{"formula": "monoclinic HfO2", "sg": "P21/c", "case": "Nb on Hf's site next to Si on Hf's site, in its lowest form at each charge", "xc": "HSE06", "remark": "the supercell may bias an open shell's anisotropy; its two charges lie on unlike sites or axes; not checked against measurements", "ε(0/-1) − E_VBM at ΔV/V = -1.5% (hydrostatic) [eV]": 4.374, "ε(0/-1) − E_VBM at ΔV/V = +1.5% (hydrostatic) [eV]": 4.503, "Fermi level above E_V at which the stable charge state changes between 0 and -1, with -2% biaxial strain in the (001) plane [eV]": 4.278, "Fermi level above E_V at which the stable charge state changes between 0 and -1, with +2% biaxial strain in the (001) plane [eV]": 4.704, "Fermi level above E_V at which the stable charge state changes between 0 and -1, at -1% strain under uniaxial stress along [100] [eV]": 4.398, "Fermi level above E_V at which the stable charge state changes between 0 and -1, at +1% strain under uniaxial stress along [100] [eV]": 4.472}
{"formula": "InAs", "sg": "F-43m", "case": "in shear on (111) along [11-2], other stresses relaxed", "xc": "r2SCAN", "relative volume change at 42% shear strain [%]": -6.1}
{"formula": "single Au adatom on a bare wurtzite ZnO (101̄0) slab", "xc": "transition-state theory on PBEsol with r2SCAN+rVV10's prefactor", "remark": "the same calculation in r2SCAN+rVV10 missed its lab check on barriers", "Γ_hop per path in the easiest direction at 25 °C [s⁻¹]": 7.4e+08, "Γ_hop per path in the easiest direction at 100 °C [s⁻¹]": 3.4e+09, "Γ_hop per path in the easiest direction at 250 °C [s⁻¹]": 1.9e+10, "Γ_hop per path in the easiest direction at 400 °C [s⁻¹]": 5e+10}
{"formula": "one adsorbed molybdenum atom at a step with a triangular microfacet (B type) on the (0001) surface of magnesium", "xc": "transition-state theory on r2SCAN+rVV10", "remark": "this method missed its lab check on barriers; the adatom is metastable, as it's lower once it enters or rearranges the surface; functionals disagree on its spin", "single-path hop rate of a step-attached adatom along the step foot at 25 °C [s⁻¹]": 2.4e+09, "single-path hop rate of a step-attached adatom along the step foot at 100 °C [s⁻¹]": 8.7e+09, "single-path hop rate of a step-attached adatom along the step foot at 250 °C [s⁻¹]": 3.8e+10}